Simulation summary

Task: estimate the r²SCAN result for tetragonal (P42/nmc) ZrO2 with Lu on 6.25% of the cation sites and compensating vacancies on 1.56% of the O sites (clamped to the polar phase's (001) plane at -2% biaxial strain, in its own lowest orientation, one quasi-random Zr30Lu2O63 cell) (remark: the same calculation in r2SCAN+rVV10 missed its lab check).
Answer: mean static dielectric constant at fixed strain 37.5, static κ normal to the film at fixed strain, in-plane fourfold axis 49.4, smallest eigenvalue of the static ε_r tensor at zero strain change 20.2, median principal value of the static relative permittivity tensor, constant strain 42.1 and maximum principal value of the clamped static dielectric tensor (constant strain) 50.3

Task: estimate the DD-PBE0 + transition-state theory with r²SCAN prefactors result for H2 as a molecular interstitial in an amorphous oxide with cation composition In:Zn = 1:5 (mean over sites beside voids) (remark: a learned potential made the glass; not checked against measurements).
Answer: log10 of the lowest-barrier hop's rate per second, charge 0, H2 moving to another site, at 100 °C 2.6, log10 of the lowest-barrier hop's rate per second, charge 0, H2 moving to another site, at 250 °C 5.4 and log10 of the lowest-barrier hop's rate per second, charge 0, H2 moving to another site, at 400 °C 6.9